Calculated properties

We ran r2SCAN meta-GGA on AlInSc$_{2}$N$_{4}$ (Pmmm) (remark: doubtful: it includes the strain energy of another functional's geometry) and found that its excess enthalpy over a mechanical mixture of Pmmm Sc$_{3}$AlN$_{4}$ and Pmmm In$_{3}$AlN$_{4}$ is 11.03 meV per atom.